Calculations on BrClP2Pb2Sn2 (P2/m, #10) with DFT-PBE yield a highest zone-centre vibration of the computed cell of 245.2 cm⁻¹ and an energy of mixing from SnPbPBr and SnPbPCl in the P2/m structure of -0.468 meV/atom.
Calculations on the (111) surface of Mo (Im-3m) (6.3 Å film) with BLYP (remark: doubtful: it includes the strain energy of another functional's geometry) yield a surface energy of 2.45 J/m². When Mo (bcc, Im-3m) is measured, the mean surface energy is 2.2 J/m².
With DFT-PBEsol, we obtain for the (110) surface of Ni2AuSn (Fm-3m) (8.6 Å film) a surface energy of 1.24 J/m².
With DFT-PBEsol, we obtain for the (110) surface of WMoGeSi3 (P4mm) (4.6 Å film) a density of states within about 0.2 eV of the Fermi level of 0.764 states/eV per atom.